{"compound": "hexagonal intermetallic CuZn5", "space_group": "P-62m", "method": "r²SCAN", "cell volume per atom [Å³ per atom]": 13.4}
{"compound": "monoclinic silver indium hafnium telluride (AgInHfTe3)", "space_group": "P2_1/m", "method": "r²SCAN+rVV10", "cell volume per atom [Å³ per atom]": 29.0}
{"compound": "hexagonal intermetallic W2MnFe3", "space_group": "P6_3/mmc", "method": "r²SCAN", "cell volume per atom [Å³ per atom]": 12.6}
{"compound": "Sc2ZrAu3", "space_group": "P2/m", "method": "r²SCAN", "cell volume per atom [Å³ per atom]": 19.5}